| formula | space group | case | functional | remark | E_vac − EF [eV] |
|---|---|---|---|---|---|
| YSi2 | - | (110)-oriented slab, approx. thickness 8 Å, Sc instead of the outermost Y | r²SCAN | - | 4.02 |
| SnPd8 | I4/mmm, No. 139 | (110) facet, t_film = 17.6 Å | TM | - | 4.95 |
| BaPt2GeBi | P21/m, No. 11 | (010) facet, t_film = 9.3 Å | r2SCAN+SOC | - | 3.48 |
| PdHfSb | Pnma, No. 62 | (010) facet, t_film = 8.7 Å | HSE06 | - | 4.16 |
| In5NiCo4 | P4/mmm, No. 123 | (110) facet, t_film = 8.7 Å | HSE12 | doubtful | 4.15 |
| Be4B | P4/nmm, No. 129 | (100) facet, t_film = 10.0 Å | GGA-PBEsol | - | 4.89 |
| Rh4Ir | - | (110)-oriented slab, t_film ≈ 8 Å, surface ∥ parent {210}_cubic, outermost Rh → Cu | HSE12s | - | 4.63 |
| InPt2Ti2 | P4/mbm, No. 127 | (100) facet, t_film = 11.0 Å | r²SCAN | - | 4.10 |
| CuPd2Sc | I4/mmm, No. 139 | (100) facet, t_film = 8.0 Å | HSE06 | - | 3.86 |
| GaRh2BaAs | I4mm, No. 107 | (100) facet, t_film = 8.4 Å | GGA-PBEsol | - | 3.85 |
| CuAu3 | R-3m, No. 166 | (11-20) facet, t_film = 8.5 Å | vdW-DF3-opt2 | - | 5.24 |
| La3P2 | R-3m, No. 166 | (11-20) facet, t_film = 6.2 Å | r2SCAN+SOC | - | 2.77 |